First-principles data

Crystal, System, Method, Remark, φ [eV], Work function change upon surface modification [eV]
"initially bare Ru(0001), after adsorbing 11.9 N per nm²", 0.76 nm² cell, RPBE//r2SCAN+rVV10, "a rebuilt layer, which a real surface needn't reach; r2SCAN+rVV10 missed its lab check on level shifts", 5.50, 0.71
"Mo(100) surface carrying 15.2 adsorbed chlorine atoms per nm², with no termination before adsorption", 0.79 nm² surface cell, RPBE//r2SCAN+rVV10, "a rebuilt layer, which a real surface needn't reach; r2SCAN+rVV10 missed its lab check on level shifts; r2SCAN+rVV10's magnetism here may be an artefact", 5.44, 1.53
"initially bare NiSi(010) surface (Pnma, shortest axis b) at an adsorbed Cl coverage of 10.6 nm⁻²", 1.13 nm² surface cell, rev-vdW-DF2//r2SCAN+rVV10, "a rebuilt layer, which a real surface needn't reach; the starting surface has a lower form", 5.47, 0.60
"Rh(111) surface carrying 12.1 adsorbed hydrogen atoms per nm², with no termination before adsorption", 0.75 nm² surface cell, r2SCAN+rVV10, its electronic state is in doubt; r2SCAN+rVV10's magnetism here may be an artefact; this method missed its lab check on level shifts, 5.32, 0.08